| compound | symmetry | theory | result |
|---|---|---|---|
| Ba4PtGa4 | P42/nmc | DFT-r2SCAN | Drude plasma energy ħΩ_p 0.68 eV; Fermi velocity vF (rms) 1.69 ×10⁵ m/s; interconnect figure of merit ρλ 199 ×10⁻¹⁶ Ω m²; smallest principal plasma frequency 0.63 eV; largest principal value of ωp 0.70 eV; ρλ product along the best axis 190 ×10⁻¹⁶ Ω m² |
| Pr5GeSi2 | I4/mcm | DFT-r2SCAN | Drude plasma energy ħΩ_p 1.97 eV; Fermi velocity vF (rms) 2.63 ×10⁵ m/s; interconnect figure of merit ρλ 35.5 ×10⁻¹⁶ Ω m²; smallest principal plasma frequency 1.69 eV; largest principal value of ωp 2.10 eV; ρλ product along the best axis 31.3 ×10⁻¹⁶ Ω m² |
| Zr3Ni8Au | P3m1 | DFT-r2SCAN | Drude plasma energy ħΩ_p 2.12 eV; Fermi velocity vF (rms) 1.76 ×10⁵ m/s; interconnect figure of merit ρλ 21.2 ×10⁻¹⁶ Ω m²; smallest principal plasma frequency 2.02 eV; largest principal value of ωp 2.32 eV; ρλ product along the best axis 16.2 ×10⁻¹⁶ Ω m² |
| La4CoAg | C2/c | DFT-r2SCAN | Drude plasma energy ħΩ_p 2.03 eV; Fermi velocity vF (rms) 2.28 ×10⁵ m/s; interconnect figure of merit ρλ 29.5 ×10⁻¹⁶ Ω m²; smallest principal plasma frequency 1.82 eV; largest principal value of ωp 2.19 eV; ρλ product along the best axis 25.7 ×10⁻¹⁶ Ω m² |
| NiCuP | F-43m | DFT-r2SCAN | Drude plasma energy ħΩ_p 7.43 eV; Fermi velocity vF (rms) 6.96 ×10⁵ m/s; interconnect figure of merit ρλ 6.27 ×10⁻¹⁶ Ω m² |
| BaPtSbO6 | P312 | DFT-r2SCAN | Drude plasma energy ħΩ_p 0.31 eV; Fermi velocity vF (rms) 0.83 ×10⁵ m/s; interconnect figure of merit ρλ 452 ×10⁻¹⁶ Ω m²; smallest principal plasma frequency 0.23 eV; largest principal value of ωp 0.35 eV; ρλ product along the best axis 381 ×10⁻¹⁶ Ω m² |
| La2Rh4ZnSi3 | P-4m2 | DFT-r2SCAN | Drude plasma energy ħΩ_p 3.65 eV; Fermi velocity vF (rms) 3.67 ×10⁵ m/s; interconnect figure of merit ρλ 15.1 ×10⁻¹⁶ Ω m²; smallest principal plasma frequency 2.32 eV; largest principal value of ωp 4.16 eV; ρλ product along the best axis 11.8 ×10⁻¹⁶ Ω m² |
| Ti6IrSn | Amm2 | DFT-r2SCAN | Drude plasma energy ħΩ_p 1.63 eV; Fermi velocity vF (rms) 1.45 ×10⁵ m/s; interconnect figure of merit ρλ 29.5 ×10⁻¹⁶ Ω m²; smallest principal plasma frequency 1.51 eV; largest principal value of ωp 1.77 eV; ρλ product along the best axis 24.0 ×10⁻¹⁶ Ω m² |